DFT results

[HSE06 ΔSCF] SiO2/Si0.75Ge0.25(001) stack with the Si0.75Ge0.25 coherently strained to silicon, Si atom (bonded to 3 Si at 2.35 to 2.43 Å; 2.0 Å from the defect's centre; 6.6 Å into the Si0.75Ge0.25 from the interface) at a Ge vacancy (charge -1; spin moment 1 μB; 7.7 Å into the Si0.75Ge0.25 from the interface) in a stack (remark: atoms' shifts narrowly missed their lab check; one small model of the interface; the alloy is an ordered stand-in; the mean of any spin-split line; the frozen core made Si's shifts 12% too large in test molecules): Si 2p CLS vs. the mean BE in the defect-free Si0.75Ge0.25 interior = -0.62 eV
[r²SCAN+rVV10] uncovered (110) face of molybdenum, band of the C-H stretch of CH3 bonded to Mo and Si (the lower in wavenumber of 2 such; 2 modes per cell) at the reacting site after the step SiMe3(NMe2) → SiMe3* + NMe2*, 1.1 nm² cell (remark: the product may have lower forms): mean length of the bonds involved in the stretch = 1.127 Å, bond-parallel Cartesian force constant k_∥ between the two bonded atoms = 21.1 eV/Å²
[transition-state theory on r²SCAN+rVV10 with RPBE's prefactor] Sb monomer on Ni(111) (remark: this method missed its lab check on barriers): jump rate per path along the easiest diffusion direction at 25 °C = 4.7e+10 s⁻¹
[r²SCAN] zincite (zinc monoxide), Fe_i diffusion, path: the lowest for long-range travel within one plane, charge +2 (remark: a rival form or path lies close; the supercell may bias an open shell's anisotropy; not checked against measurements): lowest principal value of the elastic dipole difference, saddle point minus orientation-averaged ground state (positive = expansive) = 1.0 eV, ΔP_2 (ΔP_1 ≤ ΔP_2 ≤ ΔP_3), principal values of the saddle-point elastic dipole minus the orientation-averaged ground-state dipole, positive = expansive = 3.1 eV, max. principal value of the migration dipole tensor, transition state minus orientational average of the ground state (> 0 for expansion) = 4.0 eV
[rev-vdW-DF2] IrCl3 adsorbed on Zn-precovered Ir(111) with 15.5 Zn atoms per nm², 1.03 nm² cell (remark: this method missed its lab check on clean surfaces; it may split as it lands): chemisorption or physisorption energy (negative if bound) = -3.75 eV, weakening of adsorption relative to the clean surface (positive if weaker) = 0.91 eV
[HSE06] zinc-blende cadmium monosulfide, Ni interstitial (Ni_i): nearest-neighbour distance d_NN of Ni (neighbour: S), charge +2 = 2.37 Å, nearest-neighbour distance d_NN of Ni (neighbour: S), charge +1 = 2.27 Å
[ωB97M-V//r²SCAN+rVV10] CF2 adsorbed on bare α-Al2O3(1-102), coverage 0.82 per nm², reacted: split into CF (on Al and O) and F (on Al), 1 C-F bond opened (remark: not checked against measurements; other products may be lower): energy of reactive adsorption from the gas phase, negative for exothermic adsorption = -3.64 eV
[ωB97X-D3(BJ)] reaction RhCl(CO)2(g) + Si2Cl6(g) → Rh(SiCl3)(CO)2(g) + SiCl4(g) (remark: an atom bridges the metal and another atom in the product): Rh-Si distance (new bond, first product) = 2.24 Å, Rh–Si Mayer bond order in the first product (new bond) = 0.88, Hirshfeld charge of Rh in the first product = 0.06 e
[r²SCAN] In-Ga-O in the amorphous phase (In:Ga at. ratio 1:1), Ga atom (bonded to 4 O; 3.05 Å from the defect) at an O vacancy holding two H (charge +2; as one H on metal and a hydroxyl; the missing O was bonded to 3 Ga; nearest metals Ga at 1.9 Å, Ga at 2.0 Å, Ga at 2.4 Å, In at 3.3 Å and Ga at 3.3 Å) (remark: not checked against measurements; a learned potential made the glass; without the cell's charged background, about 0.2 eV higher per unit of positive charge; with the core hole its sign may differ): initial-state Ga 1s core-level binding energy shift relative to the Ga average in the defect-free film = 0.52 eV, Ga 1s binding energy shift in the initial-state approximation, relative to the same atom without the defect = 0.05 eV
[r²SCAN] AlCu3 (space group Pmmn), freestanding [100]-oriented nanowire, 0.47 nm in diameter,, with the a axis shorter than b, 6 atoms per repeat, as Al2Cu4: bond deficit of the ideal cut normalised to the bulk bond count (r_cut = 3.08 Å) = 50 %, proportion of under-coordinated atoms in the unrelaxed, as-cut geometry = 100 %
[HSE06 on r²SCAN geometries] amorphous In-Ga oxide (In:Ga = 2:1), O atom (bonded to 4 In; 2.93 Å from the defect) at interstitial H (charge -1; as H on metal; nearest metals In at 1.8 Å, In at 1.9 Å, In at 2.9 Å, In at 3.0 Å and Ga at 3.7 Å) (remark: such values missed their lab check; a learned potential made the glass; usually not the lowest form at this charge; the sign means little, as η is near 1): ¹⁷O quadrupole coupling constant (C_Q) = 1.81 MHz
[ωB97M-V//ωB97X-D3(BJ)] protolytic elimination of HBr from Ta(OH)Br4 + H2O to form Ta(OH)2Br3 in the gas phase (remark: this method missed its lab check on activation energies): enthalpy barrier at 298 K with respect to the free reactants on the singlet potential energy surface = -1.6 kJ mol⁻¹
[rev-vdW-DF2] TS for F penetration into the Al/Ni-terminated NiAl(110) surface, the most weakly bound atom of an adsorbed layer of 5.7 F atoms/nm² (4 per cell), with the others left on the surface, between its most stable site up to 2.15 Å deep and that 2.15 to 4.3 Å deep (remark: the saddle leads to a state with a displaced host atom): Bader effective charge of F = -0.95 e
[HSE06 on r²SCAN geometries] amorphous phase of In-Ga-Zn-O with 2:3:1 cation stoichiometry, O atom (bonded to 1 In, 1 Ga and 2 Zn; 2.39 Å from the defect) at interstitial H (charge +1; as a hydroxyl; nearest metals Zn at 2.5 Å, In at 2.7 Å, Zn at 2.7 Å, In at 2.8 Å and Ga at 3.1 Å) (remark: such values missed their lab check; a learned potential made the glass; includes a lasting rearrangement of the glass): ¹⁷O quadrupole coupling constant (C_Q) = -3.14 MHz
[rev-vdW-DF2] amorphous SiO2 surface with 4.1 OH groups per nm², band of the umbrella of CH3 bonded to Si (2 modes per cell) at the reacting site after the step O-H* + SiMe3(OEt) → O-SiMe2(OEt)* + CH4, 1.5 nm² cell (remark: not checked against measurements; one small patch, and a learned potential made the glass; the product may have lower forms): out-of-plane IR intensity per cell = 21 km/mol
[RPBE//r²SCAN+rVV10] GaSb(110) (clean surface), etch step *Ga + *SbH2 + HBr(g) → *Ga-Br + SbH3(g) (HBr turning SbH2 into SbH3; once the site has reacted with 2 HBr), 1.58 nm² cell (remark: not checked against measurements; a better way to the gas may need less; a higher saddle may lie on the way; the barrier may be largely the molecule's release from another site; the saddle covers only a later part of the step): overall reaction barrier, taken as the greatest climb from any state to a later one on the energy profile including desorption = 0.65 eV
[PBEsol ΔSCF on r²SCAN+rVV10 geometries] β-Si3N4(0001) (6.0 OH/nm², 6.0 NH/nm²), Cl atom (bonded to B; accepting 2 H bonds from O) of intact adsorbed BCl3, coverage 0.67 per nm² (remark: not checked against measurements; the surface is metastable, as it has a lower form; a bond of the surface opens): ΔBE(Cl 2p3/2) vs. Cl bonded to B in BCl3(g) = -2.53 eV
[PBEsol (partly with r²SCAN force constants) + T-matrix and Boltzmann transport] zinc-blende ZnSe (space group F-43m), substitutional Si on the Zn site (SiZn), charge +2, no free-carrier scattering (remark: the same calculation in r2SCAN missed its lab check on dopants that give free carriers; the defect's scattering is probably a little low): κ_ph (T = 300 K, n_def = 1 × 10¹⁷ cm⁻³) = 18.1 W/mK, lattice thermal conductivity κ_L (300 K, 1e18 defects/cm³) = 18.1 W/mK, κ_lat(300 K) at a defect concentration of 1×10¹⁹ cm⁻³ = 17.6 W/mK, κ_latt(300 K) at a defect concentration of 1×10²⁰ cm⁻³ = 14.4 W/mK, lattice thermal conductivity κ_L (300 K, 1e21 defects/cm³) = 7.86 W/mK
[RPBE//r²SCAN+rVV10] H-covered AlN(0001), reaction GaCl(g) + H* → GaHCl* (insertion in a surface bond) at a surface Al atom, H on three top atoms in four, 1.00 nm² cell (remark: not checked against measurements; a lower path may exist; other bonds change too): activation barrier from the start of the path = 2.54 eV, TS energy vs. separated reactants = 0.84 eV, backward reaction barrier = 2.20 eV
[r²SCAN+rVV10] a free-standing (101) film of 8 cation layers cut from polar orthorhombic (Pca21) HfO2, polar axis c, with 1 × (O replaced by 2 Cl) on each face per 36 Å² cell (remark: not checked against measurements; it may have no barrier to the lower form; only metastable): CN_eff (cation layer 1 from the polarization's positive face) = 5.5, CN_eff (cation layer 2 from the polarization's positive face) = 6.0, CN_eff (cation layer 3 from the polarization's positive face) = 6.6, CN_eff (cation layer 4 from the polarization's positive face) = 6.3, CN_eff (cation layer 5 from the polarization's positive face) = 6.3, CN_eff (cation layer 6 from the polarization's positive face) = 6.5
[HSE06] ferroelectric LiTaO3 (space group R3c), Be on Ta's site (remark: this charge state isn't settled): nearest-neighbour distance d_NN of Be (neighbour: O), charge +3 = 1.53 Å, off-center displacement of Be (charge state +3) = 1.42 Å, nearest-neighbour distance d_NN of Be (neighbour: O), charge +2 = 1.54 Å, off-center displacement of Be (charge state +2) = 1.30 Å, nearest-neighbour distance d_NN of Be (neighbour: O), charge +1 = 1.59 Å, off-center displacement of Be (charge state +1) = 0.92 Å
[r²SCAN] Mo2C (space group Pbcn), ζ-Fe2N-type structure, axes a < c < b, in shear on (100) along [001], other stresses relaxed: shear modulus G at small strain = 177 GPa
[RPBE + defect scattering theory] vanadium trialuminide (Al3V) (space group I4/mmm), vacancy-C pair (Va_Al–C_i), vacancy on the 2b Al site, D022 structure (remark: not checked against measurements; only the initial slope, as a whole at.% may add far less): Tr(Δρ_0)/(3c) (c → 0) = 71.4 μΩ cm per at.%
[HSE06] elemental silicon-I, Co interstitial (Co_i), charge 0, spin 1/2, about D3d symmetry, nucleus: Si with 4 Si at 2.36 to 2.37 Å, 3.52 Å from the atom with the most spin, mean of 2 alike (remark: not HSE06's ground state; the isotropic part lacks core polarization): ²⁹Si principal hyperfine coupling constant (smallest in magnitude) = -8.39 MHz, middle principal silicon-29 HFC value by magnitude = -8.39 MHz, ²⁹Si A-tensor eigenvalue of greatest magnitude = -9.61 MHz
[rev-vdW-DF2] one-third dissociated H2S monolayer on zinc-blende ZnS(110) (one molecule per surface Zn, fragments SH and H), band of the S-H stretch of weakly hydrogen-bonded SH2 bonded to Zn (the 3rd highest in wavenumber of 4 such; one mode per cell), 1.2 nm² cell (remark: not checked against measurements): out-of-plane IR intensity per cell = 16 km/mol
[GGA-PBEsol] B at the coincidence interface of Ir(111) with N-terminated WC-type TaN(0001), one solute atom per 1.02 nm², matched at 16:13 surface cells, rotated by 13.9°, TaN strained by 2.7% and 2.7% (remark: the same calculation in r2SCAN missed its lab check; an idealized interface, with no sites tried inside the TaN; the fracture surfaces are metastable): solute-induced change in the work of separation per solute atom in the Rice-Wang model, solute on the TaN side after fracture (negative = embrittling) = -0.59 eV
[r²SCAN-D4//ωB97X-D3(BJ)] protolytic elimination of C2H6 from Ga(C2H5)2(OH) + H2O to form Ga(C2H5)(OH)2 in the gas phase (remark: the same calculation in ωB97M-V missed its lab check on activation energies): enthalpy barrier at 298 K with respect to the free reactants on the singlet potential energy surface = 32.5 kJ mol⁻¹
[HSE06 on r²SCAN geometries] amorphous phase of In-Ga-Zn-O with 5:1:6 cation stoichiometry, O atom (bonded to 3 In and 1 Zn; 3.25 Å from the defect) at an O vacancy (charge 0; the missing O was bonded to 4 Zn; nearest metals Zn at 1.6 Å, Zn at 1.6 Å, Zn at 1.7 Å, Zn at 2.1 Å and Ga at 3.5 Å) (remark: such values missed their lab check; a learned potential made the glass): ¹⁷O quadrupole coupling constant (C_Q) = 1.72 MHz
[r²SCAN] α-beryllium monoxide, vacant O site (VO), net spin 0 μB at charge +2 and 1 μB at charge +1 (remark: such barriers missed their lab check, and real ones can be far lower): classical electron capture barrier at charge +2 from the configuration coordinate diagram = 2.01 eV, nonradiative electron capture barrier in the Marcus approximation, charge state +2 before capture = 1.48 eV, hole capture barrier E_b (classical, CCD, initial charge state q = +1) = 0.18 eV, Marcus barrier for hole capture in charge state +1 = 0.16 eV
[one-shot HSE06 on r²SCAN+rVV10 orbitals and geometries] a free-standing (111) film of 6 cation layers cut from polar orthorhombic (Pca21) HfO2, polar axis c, with 1 × (OH⁻ added on the positive face and H⁺ added on the negative face), doped with 2 Y for Hf and 1 O vacancy per 45 Å² cell, dopants in the middle layers (remark: not checked against measurements): dopant solution energy (bixbyite Y2O3 consumed, monoclinic HfO2 formed) = 0.320 eV per Y
[HSE06 on r²SCAN geometries] Ga-Zn-O in the amorphous phase (Ga:Zn at. ratio 1:5), Ga atom (with a share of the trapped electrons; neighbours O at 1.91, 1.97 and 1.97 Å; nearest metal Zn at 2.44 Å; 1.59 Å from the defect) at an O vacancy (charge 0; the missing O was bonded to 1 Ga and 3 Zn; nearest metals Ga at 1.6 Å, Zn at 1.7 Å, Zn at 2.6 Å, Zn at 2.8 Å and Ga at 3.2 Å) (remark: such values missed their lab check; a learned potential made the glass): ⁷¹Ga QCC (C_Q) = -28.8 MHz, quadrupole asymmetry parameter η = 0.66
[r²SCAN] copper (Cu) (space group Fm-3m), (111) cleavage with Mn replacing Cu atoms at the fracture plane, 6.03 Mn per nm² or 1 per 3 primitive cells of the plane, neutral cell, cut between atomic planes 2.06 Å apart: rigid-body separation energy E_sep at a crack opening of 0.25 Å = 0.277 J/m², rigid-body separation energy E_sep at a crack opening of 0.45 Å = 0.689 J/m², rigid-body separation energy E_sep at a crack opening of 0.49 Å = 0.776 J/m², rigid-body separation energy E_sep at a crack opening of 0.65 Å = 1.123 J/m², rigid-body separation energy E_sep at a crack opening of 0.9 Å = 1.610 J/m², rigid-body separation energy E_sep at a crack opening of 1.4 Å = 2.309 J/m²